Computed values

[GGA-PBEsol] Pb₆Se₅Te (10-10) surface (#164), film 3.8 angstroms in thickness: ionization energy = 4.49 eV
[GGA-PBEsol] Ga2BN2P (Imm2), (100) surface, 6.4 Å film: ionization energy = 5.43 eV
[r2SCAN+rVV10] ordered BaCd₀.₅Zn₀.₅OS (11-20) surface (#156), film 8.2 angstroms in thickness: ionization energy = 4.59 eV
[LDA] KNa₂VSe₄, (100) thin film, thickness ≈ 11 Å, indices referred to the ordered cell, Te substituted for the outermost Se: ionization energy = 5.46 eV
[r2SCAN+rVV10] CaI2 (R-3m), sheet, 1 layer: ionization energy = 7.06 eV
[HSE] MgCd3Se3Te (P3m1), (11-20) surface, 10.9 Å film: ionization energy = 5.98 eV
[r²SCAN] layered perovskite NaLaTiO₄ (100) surface, film 3.7 angstroms in thickness: ionization energy = 5.90 eV
[N12-SX] FeAsTe (P21/c), (010) surface, 9.1 Å film: ionization energy = 5.32 eV
[HISS] Zn₂SiF₈ (001) surface (#12), film 8.5 angstroms in thickness: ionization energy = 10.97 eV
[HSE12] AlB3N4 (R3m), (11-20) surface, 6.7 Å film: ionization energy = 6.38 eV
[GGA-PBEsol] ordered Mg₀.₄Cd₀.₆S₀.₈Se₀.₂ (100) surface (#44), film 8.2 angstroms in thickness: ionization energy = 6.17 eV
[GGA-PBEsol] La₂O₃ (0001) surface (#167), film 7.7 angstroms in thickness: ionization energy = 3.34 eV